First-principles data

According to the Bethe-Salpeter equation for an X-ray absorption spectrum (on r²SCAN's bands), SiSF8 in R3m, No. 160 has a BSE absorption cross-section at the first S K-edge peak of 1.43 Mb.
According to the Bethe-Salpeter equation for an X-ray absorption spectrum (on r²SCAN's bands), Cu2HgGeSeS3 in Cm, No. 8 has a BSE absorption cross-section at the first S K-edge peak of 0.28 Mb.
At the the Bethe-Salpeter equation for an X-ray absorption spectrum (on r²SCAN's bands) level, Zn2TeS in Cm, No. 8 (remark: at one of S's 2 sites) shows a BSE absorption cross-section at the first S K-edge peak of 0.29 Mb.
According to the Bethe-Salpeter equation for an X-ray absorption spectrum (on r²SCAN's bands), (SF3)(BF4) in R3 has a BSE absorption cross-section at the first S K-edge peak of 1.51 Mb.